crystal  case  theory  remark  result
amorphous SiO₂ with 4.1 OH/nm²  reaction O-H* + O-POCl2* → (O)2POCl* + HCl (later ligand exchange; following O-H* + POCl3 → O-POCl2* + HCl; the grafted P is bonded to one O of the surface), slab model with a 1.45 nm² lateral cell  transition-state theory on RPBE//r²SCAN+rVV10  r2SCAN+rVV10 missed its lab check on barriers; one patch of a glass that a learned potential made  log10 of the rate constant of crossing the barrier in s⁻¹ (100 °C) -14.8; log10 of the rate constant of crossing the barrier in s⁻¹ (200 °C) -9.2; log10 of the rate constant of crossing the barrier in s⁻¹ (300 °C) -5.6; log10 of the rate constant of crossing the barrier in s⁻¹ (400 °C) -3.1
clean Si(001)-(2×1) surface  reaction SiH2Cl2(g) → SiHCl2* + H* (dissociative adsorption) at the two atoms of one dimer (bare Si and bare Si), slab model with a 2.36 nm² lateral cell  transition-state theory on HSE06-D3(BJ)//r²SCAN+rVV10  r2SCAN+rVV10 missed its lab check on barriers  log10 of the rate constant of crossing the barrier in s⁻¹ (from the adsorbed state, 800 °C) 10.4; log10 of the rate constant of crossing the barrier in s⁻¹ (from the adsorbed state, 1000 °C) 10.6
(2×1) Ge(100) with one hydrogen atom chemisorbed on each atom of the surface dimers  etch step (*Ge)2(*GeH)Ge(OCH3) + HCl(g) → (*Ge)2GeCl(OCH3) + *GeH2 (HCl breaking the Ge-Ge dimer bond), simulation box with 1.28 nm² in-plane area  transition-state theory on HSE06-D3(BJ)//r²SCAN+rVV10  r2SCAN+rVV10 missed its lab check on barriers; a proton is already shared or passed in the adsorbed state  log10 of the rate constant of crossing the barrier in s⁻¹ (from the adsorbed state, 25 °C) -13.3; log10 of the rate constant of crossing the barrier in s⁻¹ (from the adsorbed state, 250 °C) -1.8; log10 of the rate constant of crossing the barrier in s⁻¹ (from the adsorbed state, 600 °C) 4.3
AlN(101̄0) terminated by Al–NH₂ and N–H groups (one per surface Al and N, respectively)  reaction N-AlMeCl* + NH2 → N-AlCl(NH2)* + Me (ligand's substitution by a radical; following N-H* + AlMe2Cl → N-AlMeCl* + CH4; the grafted Al is bonded to one N and one NH2 of the surface), simulation box cross-sectional area: 0.93 nm2  transition-state theory on r²SCAN+rVV10  not checked against measurements  log10 of the rate constant of crossing the barrier in s⁻¹ (from the adsorbed state, 300 °C) 2.0; log10 of the rate constant of crossing the barrier in s⁻¹ (from the adsorbed state, 400 °C) 3.2
β-Si3N4(0001) with 6.0 NH2 and 6.0 NH per nm²  reaction N-H* + SiHCl3 → N-SiHCl2* + HCl (first ligand exchange), 1.50 nm² cell  transition-state theory on rev-vdW-DF2//r²SCAN+rVV10  r2SCAN+rVV10 missed its lab check on barriers; a lower path may exist  log10 of the rate constant of crossing the barrier in s⁻¹ (from the adsorbed state, 300 °C) 10.0; log10 of the rate constant of crossing the barrier in s⁻¹ (from the adsorbed state, 400 °C) 10.3
hydroxylated α-Al₂O₃(0001) slab carrying 5.1 terminal OH and 5.1 bridging OH groups per square nanometre  reaction O-H* + MgCp2 → O-Mg(C5H5)* + CpH (first ligand exchange), simulation box cross-sectional area: 1.37 nm2  transition-state theory on HSE06-D3(BJ)//r²SCAN+rVV10  r2SCAN+rVV10 missed its lab check on barriers; other bonds change too  log10 of the rate constant of crossing the barrier in s⁻¹ (from the adsorbed state, 100 °C) 4.5; log10 of the rate constant of crossing the barrier in s⁻¹ (from the adsorbed state, 200 °C) 6.2; log10 of the rate constant of crossing the barrier in s⁻¹ (from the adsorbed state, 300 °C) 7.3; log10 of the rate constant of crossing the barrier in s⁻¹ (from the adsorbed state, 400 °C) 8.0
hydroxylated monoclinic HfO2(-111), with 2.3 terminal OH and 2.3 bridging OH per nm²  reaction O-H* + TiF4 → O-TiF3* + HF (first ligand exchange), 1.31 nm² cell  transition-state theory on RPBE//r²SCAN+rVV10  r2SCAN+rVV10 missed its lab check on barriers  log10 of the rate constant of crossing the barrier in s⁻¹ (from the adsorbed state, 100 °C) 1.7; log10 of the rate constant of crossing the barrier in s⁻¹ (from the adsorbed state, 200 °C) 4.1; log10 of the rate constant of crossing the barrier in s⁻¹ (from the adsorbed state, 300 °C) 5.7; log10 of the rate constant of crossing the barrier in s⁻¹ (from the adsorbed state, 400 °C) 6.7
GaN(101̄0) terminated by Ga–NH₂ and N–H groups (one per surface Ga and N, respectively)  reaction N-H* + AlMe3 → N-AlMe2* + CH4 (first ligand exchange), simulation box cross-sectional area: 0.99 nm2  transition-state theory on RPBE//r²SCAN+rVV10  r2SCAN+rVV10 missed its lab check on barriers  log10 of the rate constant of crossing the barrier in s⁻¹ (from the adsorbed state, 100 °C) -0.2; log10 of the rate constant of crossing the barrier in s⁻¹ (from the adsorbed state, 200 °C) 2.5; log10 of the rate constant of crossing the barrier in s⁻¹ (from the adsorbed state, 300 °C) 4.3; log10 of the rate constant of crossing the barrier in s⁻¹ (from the adsorbed state, 400 °C) 5.5
amorphous InGaZnO₄ with a surface OH density of 6.9 nm⁻²  reaction O-InEt2* + H2O → O-InEt(OH)* + C2H6 (co-reactant's ligand exchange; following O-H* + InEt3 → O-InEt2* + C2H6; the grafted In is bonded to two O of the surface), simulation box cross-sectional area: 1.16 nm2  transition-state theory on HSE06-D3(BJ)//r²SCAN+rVV10  r2SCAN+rVV10 missed its lab check on barriers; one patch of a glass that a learned potential made; other bonds change too; the barrier may be largely the molecule's release from another site  log10 of the rate constant of crossing the barrier in s⁻¹ (from the adsorbed state, 300 °C) 1.2; log10 of the rate constant of crossing the barrier in s⁻¹ (from the adsorbed state, 400 °C) 2.8
otherwise adsorbate-free Si₀.₅Ge₀.₅(001) 2×1 surface, epitaxially strained to Si (−2.0%)  reaction CH2* → CH* + H* (decomposition of an adsorbed fragment; the group's H moves to a surface Ge atom that is bonded to its site) bridging neighbouring atoms of two dimers in one row (Si and Si), slab model with a 2.36 nm² lateral cell  transition-state theory on HSE06-D3(BJ)//r²SCAN+rVV10  r2SCAN+rVV10 missed its lab check on barriers; a state with two lone dangling bonds may have a lower, spin-polarized form; one random arrangement of the alloy; other bonds change too; the path was followed in a higher electronic state  log10 of the rate constant of crossing the barrier in s⁻¹ (400 °C) -4.2; log10 of the rate constant of crossing the barrier in s⁻¹ (600 °C) -0.1; log10 of the rate constant of crossing the barrier in s⁻¹ (800 °C) 2.4; log10 of the rate constant of crossing the barrier in s⁻¹ (1000 °C) 4.2
bare wurtzite ZnO(10-10)  etch step *OH + *OH → *O + H2O(g) (H2O forming from OH and a neighbouring OH; once the site has reacted with 2 HF), 1.34 nm² cell  transition-state theory on HSE06-D3(BJ)//r²SCAN+rVV10  not checked against measurements; the initial surface may have a lower form; the products lie above the transition state  log10 of the rate constant of crossing the barrier in s⁻¹ (25 °C) -15.8; log10 of the rate constant of crossing the barrier in s⁻¹ (250 °C) -3.3; log10 of the rate constant of crossing the barrier in s⁻¹ (600 °C) 3.4
Ru(101̄0) with 1.1×10¹⁴ Cl/cm² on its terrace  etch step *RuO2Cl + *Cl → RuO2Cl2(g) (the Ru is an adatom, and takes Cl from the terrace), periodic surface cell, 0.92 nm² in area  transition-state theory on r²SCAN+rVV10  not checked against measurements; r2SCAN+rVV10's magnetism here may be an artefact; the products lie above the transition state  log10 of the rate constant of crossing the barrier in s⁻¹ (25 °C) 3.4; log10 of the rate constant of crossing the barrier in s⁻¹ (250 °C) 7.4; log10 of the rate constant of crossing the barrier in s⁻¹ (600 °C) 9.5